Simulation summary

| Compound | Symmetry | System | Theory | Remark | Result |
|---|---|---|---|---|---|
| amorphous Si$_3$N$_4$ surface with 4.3 NH$_2$ and 4.3 NH groups per nm² | - | I atom (in a molecule with no bond to the surface; accepting an H bond from N) of intact adsorbed SiH2I2, adsorbed at an areal density of 0.86/nm² | r2SCAN ΔSCF on r2SCAN+rVV10 geometries | not checked against measurements; one small patch, and a learned potential made the glass; the surface is metastable, as it has a lower form; partly dissociated, with a bond stretched by over 18% | I 3d5/2 core-level shift (CLS) from the line of I bound to Si in gas-phase SiH$_2$I$_2$ -4.49 eV; I 3d5/2 BE shift, initial-state part (reference: I bonded to Si in gas-phase SiH$_2$I$_2$) -3.16 eV; core-hole screening part of the I 3d5/2 CLS relative to I bonded to Si in an isolated SiH$_2$I$_2$ molecule -1.33 eV |
| chlorinated monoclinic HfO$_2$(-111) surface at a Cl coverage of 9.2 nm⁻² | - | reaction HfBr* + Cl* + HBr(g) → HfBr2* + HCl(g) at a top Hf atom (originally bonded to 4 O and 3 Cl), 1.31 nm² slab cell | ωB97M-V//r2SCAN+rVV10 | not checked against measurements; includes the strain of a crowded layer; may include a rearrangement of the surface | reaction energy of ligand uptake -0.01 eV |
| ZrIrSn | P-62m, #189 | r2SCAN-relaxed structure | LAK + Boltzmann transport with a constant mean free path | not checked against measurements | Δρ$_⊥$/ρ$_0$ (orbital, averaged over three axes, Bλ = 100 T·nm) 0.62 %; Δρ$_⊥$/ρ$_0$ (orbital, averaged over three axes, Bλ = 1000 T·nm) 42 %; longitudinal orbital MR (three-axis average, field × mean free path = 100 T nm) 0.20 %; longitudinal orbital MR (three-axis average, field × mean free path = 1000 T nm) 7.0 % |
| β-ZrF4(-111) | - | ligand transfer F* + SiHCl(CH3)2 → Cl* + SiHF(CH3)2, which hands Cl to a top Zr atom (originally bonded to 6 F), 1.80 nm² cell | r2SCAN+rVV10 | - | chlorine-zirconium distance in the transition-state geometry, for the bond that forms 2.56 Å; silicon-fluorine distance in the transition-state geometry, for the bond that forms 1.96 Å; Si-Cl separation at the saddle point (bond broken in the reaction) 2.43 Å; F-Zr separation at the saddle point (bond broken in the reaction) 2.06 Å; lower bound on the imaginary frequency of the transition state 177 cm⁻¹ |
| gas-phase oxidative addition Ru(acac)2(CO) + NH3 → RuH(acac)2(NH2)(CO) | - | acac: acetylacetonate | ωB97X-D3(BJ) | - | activation entropy ΔS‡ at 298 K and 1 bar for the singlet pathway from isolated reactants -142.3 J/(mol K); ΔZPE‡ (singlet, relative to separated reactants) -2.7 kJ mol⁻¹ |
| the second transition state in the aqueous cleavage of the Si-F bond of Si(OSiH3)3-F (a cluster model of fluorinated SiO2) by water (helped by HF) | - | 3 further explicit waters, etchant at 1 mol/L, associative path; at this point: Si-F breaks | B3LYP-D4/C-PCM | - | Si–F(leaving group) distance 2.088 Å; absolute value of the imaginary frequency 128 cm⁻¹ |
| amorphous SiCN:H with a hydrogen content of 21 at.% (simulation cell Si$_{46}$N$_{32}$C$_{26}$H$_{28}$) | - | reaction Si-C + H2O → Si-OH + H-C of one molecule with one Si-C bond, one representative site, d(Si–C) = 1.9 Å, attacked Si bound to 2 N + 2 C, leaving C to 2 H + 2 Si, ∠Si–C–X = 107°, 110°, 112° | transition-state theory on r2SCAN+rVV10 | not checked against measurements; the glass is a bond-switching model; other bonds change too; this glass's gap and easiest reactions may be those of defects; may be several orders of magnitude too high; includes the molecule's move from another atom, where it may react more easily; no tunnelling or back reaction | log10 of the rate constant in s⁻¹ from the pre-reaction complex at 25 °C -10.2 |
| H-transfer step from adsorbed CH$_2$CH to the Ni(111) surface, CH$_2$CH* → CH$_2$C* + H* | - | - | optB88-vdW//rev-vdW-DF2 | the same calculation in rev-vdW-DF2 missed its lab check | E$_{TS}$ − E$_{IS}$, with the adsorbed reactant as initial state 0.33 eV |
| amorphous In-Ga-Zn oxide (In:Ga:Zn = 1:1:2) | - | O atom (bonded to 1 Ga and 2 Zn; 3.05 Å from the defect) at an O vacancy holding one H (charge +1; as H on metal; the missing O was bonded to 2 In and 2 Zn; nearest metals Zn at 1.9 Å, In at 2.1 Å, In at 2.5 Å, Zn at 3.0 Å and Ga at 3.4 Å) | r2SCAN | such values missed their lab check; a learned potential made the glass | ¹⁷O quadrupolar coupling constant C_Q 5.16 MHz; electric-field-gradient (EFG) asymmetry η 0.45 |
| otherwise H-covered Si(001) with a (2×1) reconstruction | - | reaction Br* + H* → HBr(g) (recombinative desorption) at neighbouring atoms of two dimers in one row (Si-Br and Ge-H), in-plane supercell area 2.36 nm² | rev-vdW-DF2//r2SCAN+rVV10 | r2SCAN+rVV10 missed its lab check on barriers; no saddle was found | reaction barrier 2.81 eV |
| single interstitial Mg atom in a-Al$_2$SiO$_5$ | - | net charge 0, mean of per-cell minimum-energy sites | r2SCAN+rVV10 on r2SCAN geometries | not checked against measurements; a learned potential made the glass | solution energy relative to bulk Mg -0.35 eV; E$_{sol}$ (ref. free Mg atom) -2.16 eV |
| clean Ru(0001) | - | tetrakis(tert-butoxo)hafnium adsorbed on a full inhibitor layer of trimethoxy(propyl)silane (bound by Si(nPr)(OMe)3 → SiC6H15O3* + ½ H2; 1.9 per nm²), in-plane cell area 1.57 nm² | r2SCAN+rVV10 | - | shortest intermolecular H···H contact (molecule to inhibitor) 2.21 Å; vertical distance of the precursor's Hf above the undisturbed layer's highest heavy atom 2.1 Å; Q$_{Bader}$(adsorbate) 0.01 e |
| reaction FeH$_2$(g) + e⁻ → FeH⁺(g) + H(g) + 2e⁻ | - | - | ωB97M-V//ωB97X-D3(BJ) | not checked against measurements | thermodynamic energy threshold E$_{thr}$ at 0 K 10.34 eV |
| tetragonal (P42/nmc) ZrO2 with Mg on 6.25% of the cation sites and compensating vacancies on 3.12% of the O sites | - | stress-free, one quasi-random Zr30Mg2O62 cell | HSE06 | not checked against measurements | mean optical dielectric constant 4.59 |
| bare Cu(111) | - | O atom (in CO; bonded to C) of reacted Cr(CO)6 (split into C5CrO5 (on Cu) and CO (on Cu)), coverage 1.14 per nm² | PBEsol ΔSCF on r2SCAN+rVV10 geometries | not checked against measurements; other products may be lower | chemical shift of the oxygen 1s binding energy relative to oxygen bonded to carbon in Cr(CO)$_6$ vapour, corrected by adding the work function of the adsorbate-free surface -2.28 eV |
| dissociative electron attachment to gas-phase ZrCl$_3$I yielding I⁻ and ZrCl$_3$ | - | - | CCSD(T)//ωB97X-D3(BJ) | not checked against measurements | thermodynamic energy threshold E$_{thr}$ at 0 K 0.43 eV |
| initially bare Ir(111), after adsorbing 5.2 Cl per nm² | - | reaction 1/2 Cl2(g) → Cl(surface), 0.76 nm² cell | rev-vdW-DF2//r2SCAN+rVV10 | r2SCAN+rVV10 missed its lab check | ΔE$_r$ averaged over coverage from 0 to this value -1.68 eV; average reaction energy from 3.9 per nm² to this coverage -1.58 eV |
| ZnTe | F-43m | interstitial Mo | DD-RSH-CAM | a lower state may be missing; spin-orbit coupling matters here, and is left out; less sure for a partly filled d or f shell; a charge may not be stable; this method missed its lab check | trap level E$_t$ − E$_v$ (3+/2+) 0.21 eV; trap depth E$_c$ − E$_t$ (3+/2+) 2.59 eV |
| clean Co(0001) | - | reaction [C6H5N]H* + Ru(EtCp)2 → [C6H5N]Ru(EtCp)* + EtCpH (Ru(EtCp)2 = bis(ethylcyclopentadienyl)ruthenium) at a full inhibitor layer of aniline (bound by aniline → C6H6N* + ½ H2; 2.0 per nm²), A = 1.47 nm², P = 10 Pa | transition-state theory on rev-vdW-DF2//r2SCAN+rVV10 | not checked against measurements; with estimated vibrations | lg(k/s⁻¹) for the reaction starting from the adsorbed state, 250 °C -9.7 |
| AlN | - | S substitutional on N, +1 charge state, 1 × 10²⁰ defects per cm³, excluding scattering by free carriers, isotropic average | HSE06 (partly with r2SCAN force constants) + T-matrix and Boltzmann transport | the same calculation in r2SCAN missed its lab check on dopants that give free carriers | lattice thermal conductivity κ$_L$ at 300 K in the mass-only approximation for defect scattering 285 W/mK |
| otherwise H-terminated Si(110) | - | reaction Ge2H6(g) → Ge2H5* + H* (dissociative adsorption) at two bonded surface atoms (bare Si and bare Si), in-plane supercell area 1.25 nm² | transition-state theory on HSE06-D3(BJ)//r2SCAN+rVV10 | r2SCAN+rVV10 missed its lab check on barriers | log10 of the gas-surface reaction rate in s⁻¹ per free site at a reactant gas pressure of 1 Torr and 400 °C 3.6; log10 of the gas-surface reaction rate in s⁻¹ per free site at a reactant gas pressure of 1 Torr and 600 °C 3.2; log10 of the gas-surface reaction rate in s⁻¹ per free site at a reactant gas pressure of 1 Torr and 800 °C 3.0; log10 of the gas-surface reaction rate in s⁻¹ per free site at a reactant gas pressure of 1 Torr and 1000 °C 2.9; lg(k/s⁻¹), adsorbed state → TS, at 400 °C 10.0; lg(k/s⁻¹), adsorbed state → TS, at 600 °C 10.7 |
| ZnInGaO$_4$ | R3m, #160 | Mg substitutional on In, ordered host, 1×10²⁰ defects per cm³ in charge state +1, at 300 K, within the RTA, excluding free-carrier scattering | r2SCAN + T-matrix and Boltzmann transport | this method missed its lab check on dopants that give free carriers; the defect's scattering is probably a little low; the real, disordered material conducts heat much less well | phonon frequency at 50% cumulative lattice thermal conductivity 1.3 THz; phonon mean free path ℓ at which the normalised accumulated κ is 50% 230 nm |
| Ni/Si-terminated NiSi(111) with adsorbed NO | - | - | rev-vdW-DF2 | - | ΔZPVE on adsorption 0.06 eV; net Bader charge of the adsorbate -2.23 e; ΔΦ$_{ads}$ at an area of 1.16 nm² per adsorbate 0.12 eV; highest harmonic vibrational frequency of the adsorbate 715 cm⁻¹ |
| shorted FeCAP made of (111)-oriented Pca21 Hf$_{0.5}$Zr$_{0.5}$O$_2$ and Ru(0001) electrodes | - | 6 cation planes thick, ordered alloy, at -2% biaxial strain, hcp Ru strained to fit the film, abrupt single-domain model, polarization counted from cubic fluorite | r2SCAN+rVV10 | this method missed its lab check; includes any change in the interface's bonding | change in electron Schottky barrier height on polarization reversal (P away from minus toward the electrode) -0.23 eV; n-type SBH difference between polarization states (away from minus toward the electrode, scaled to large film thickness) -0.21 eV; effective screening length of the metal–ferroelectric interface -0.026 Å |